[DFT-r2SCAN] MgSi [Cmcm]: avg. Im ε_inter for λ from 800 to 2500 nm = 8.2
[DFT-r2SCAN] Zr₂NbSn intermetallic [P4/mmm]: avg. Im ε_inter for λ from 800 to 2500 nm = 37
[DFT-r2SCAN] lanthanum nickel zinc antimonide (La₂Ni₄ZnSb₃) [P-4m2]: avg. Im ε_inter for λ from 800 to 2500 nm = 26
[DFT-r2SCAN] Sr2PdZnN [P21/m]: avg. Im ε_inter for λ from 800 to 2500 nm = 4.8